First-principles data

Within PBEsol ΔSCF on r2SCAN geometries, a tungsten-on-zirconium substitution (W_Zr) in monoclinic zirconia (space group No. 14) (charge +2, atom: Zr with 7 O at 2.04 to 2.22 Å, 4.0 Å from the defect) (remark: such values missed their lab check, which had only other elements) is found to have a change in zirconium 3d binding energy from its perfect-crystal value of 0.47 eV.
Within PBEsol ΔSCF on HSE06 geometries, a Zr atom (bonded to 6 O at 2.02 to 2.53 Å; 6.0 Å into the amorphous Hf0.5Zr0.5O2 from the interface) in a stack of amorphous Hf0.5Zr0.5O2 on amorphous SiO2 (remark: atoms' shifts narrowly missed their lab check; one small model of the interface) is found to have a Zr 3d core-level shift with respect to the mean binding energy in the a-Hf0.5Zr0.5O2 interior of 0.23 eV, a Zr 3d XPS shift (initial-state part, referenced to the average peak position inside the amorphous Hf0.5Zr0.5O2 film) of 0.27 eV and a Zr 3d final-state shift vs. the mean BE inside the a-Hf0.5Zr0.5O2 layer of -0.04 eV.